Simulation summary

| formula | symmetry | case | functional | result |
|---|---|---|---|---|
| SrSn3O4 | Cm | on the lattice of BaSn3O4 | rev-vdW-DF2 | mean distance to the nearest neighbour 2.177 Å; mean distance from the Sr site to its 5 nearest neighbours 2.526 Å |
| FeRh₂Pd | P4mm, #99 | on the lattice of FeCo2Pd | PBE | mean distance to the nearest neighbour 2.537 Å; mean distance from the Rh site to its 12 nearest neighbours 2.612 Å |